## Si-site Pt complexed with H in the vicinity of the Si(001)–Si$_{3}$N$_{4}$ interface, 3.9 Å into the Si from interface 1
r2SCAN results
remark: one site in one model; not checked against measurements
transition level above valence band of Si (+1/0): 0.08 eV
transition level above valence band of Si (0/-1): 0.37 eV

## interstitial H near the interface of HfO2/SiO2 on Si(001), 2.8 Å into the amorphous SiO2 from interface 3, the second interface of SiO2 with HfO2, bonded to 1 O at charge +1, bonded to 1 Si at charge -1
TASK results
remark: one site in one model; its depth differs with its charge; the same calculation in HSE06 missed its lab check
transition level above valence band of Si (+1/-1): 0.46 eV

## interstitial Si near the interface of Si4O5N2 on Si(001), 4.4 Å into the amorphous Si4O5N2 from interface 1, bonded to 1 N + 1 O at charge +2, bonded to 1 H + 1 N + 1 O + 1 Si at charge 0
r2SCAN results
remark: one site in one model; one charge is only metastable; the defect moves or rebonds away from this site; the same calculation in HSE06 missed its lab check
transition level above valence band of Si (+2/0): -1.41 eV
transition level above valence band of Si (+1/0): -2.15 eV

## V_Si near the SiO$_{2}$/Si(001) interface, model 3, 3.4 Å into the Si from interface 1, at a site bonded to 4 Si
r2SCAN results
remark: one site in one model; one charge is only metastable; includes a wider rearrangement of the stack; the same calculation in HSE06 missed its lab check
transition level above valence band of Si (-1/-2): 1.03 eV

## Hf_Si close to the HfO$_{2}$–Si(001) interface, 1.3 Å into the Si from interface 2, the lower (001) face of Si against HfO2, at a site bonded to 4 Si
TASK results
remark: one site in one model; includes a wider rearrangement of the stack; not converged with the cell's size; its depth differs with its charge
transition level above valence band of Si (+2/0): 0.32 eV

## silicon vacancy (V_Si) in the vicinity of the Si(001)-Si$_{2}$N$_{2}$O interface, 3.5 Å into the Si from interface 1
HSE06 results
remark: one site in one model; a nearby site is lower; a lower state of another sort isn't counted; a broken-symmetry spin state; this method missed its lab check
transition level above valence band of Si (0/-1): 0.75 eV
transition level above valence band of Si (-1/-2): 1.10 eV

## Si vacancy near the interface of pseudomorphic Ge on Si(001), 7.5 Å into the Si from interface 1, at a site bonded to 4 Si
HSE06 results
remark: one site in one model; one charge is only metastable; this method missed its lab check
transition level above valence band of Si (-1/-2): 0.86 eV
transition level below conduction band of Si (-1/-2): 0.26 eV

## V_O near the Al$_{2}$O$_{3}$/Si(001) interface, 5.3 Å into the amorphous Al2O3 from interface 2, the lower (001) face of Si against Al2O3, at a site bonded to 3 Al
HSE06 results
remark: one site in one model; a metastable level; this method missed its lab check
transition level above valence band of Si (+1/0): 0.31 eV
transition level below conduction band of Si (+1/0): 0.82 eV
transition level above valence band of amorphous Al2O3 (+1/0): 3.31 eV
transition level below conduction band of amorphous Al2O3 (+1/0): 2.13 eV

## interstitial H near the interface of Hf0.5Zr0.5O2/SiO2 on Si(001), 0.7 Å into the amorphous SiO2 from interface 2, the first interface of SiO2 with Hf0.5Zr0.5O2, bonded to 1 O at charge +1, bonded to 1 Hf + 1 Zr at charge -1
HISS results
remark: one site in one model; its depth differs with its charge; the same calculation in HSE06 missed its lab check
transition level above valence band of Si (+1/-1): 0.68 eV

## interstitial H near the interfaces of the ZrO$_{2}$/SiO$_{2}$ stack on Si(001), 0.7 Å into the amorphous SiO2 from interface 2, the first interface of SiO2 with ZrO2, bonded to 1 O at charge +1, bonded to 2 Zr at charge -1
r2SCAN results
remark: one site in one model; one charge is only metastable; the H stays a proton, with its electrons on the stack's own atoms; the same calculation in HSE06 missed its lab check
transition level above valence band of Si (+1/0): 0.95 eV

## O vacancy near the interfaces of Al$_{2}$O$_{3}$ over SiO$_{2}$ on Si(001), 2.6 Å into the amorphous SiO2 from interface 4, the lower (001) face of Si against SiO2, at a site bonded to 2 Si
HSE06 results
remark: one site in one model; one charge is only metastable; the defect moves or rebonds away from this site; this method missed its lab check
transition level above valence band of Si (+2/0): -0.07 eV
transition level below conduction band of Si (+2/0): 1.20 eV
transition level above valence band of amorphous Al2O3 (+2/0): 3.09 eV
transition level below conduction band of amorphous Al2O3 (+2/0): 2.34 eV
transition level above valence band of amorphous SiO2 (+2/0): 3.58 eV
transition level below conduction band of amorphous SiO2 (+2/0): 3.89 eV

## a Si vacancy near the interface of pseudomorphic Si on Si0.75Ge0.25(001), 2.0 Å into the Si from interface 1, at a site bonded to 4 Si
HSE06 results
remark: one site in one model; one charge is only metastable; a nearby site is lower; a lower state of another sort isn't counted; this method missed its lab check
transition level above valence band of Si (+1/0): 0.10 eV
transition level below conduction band of Si (+1/0): 0.88 eV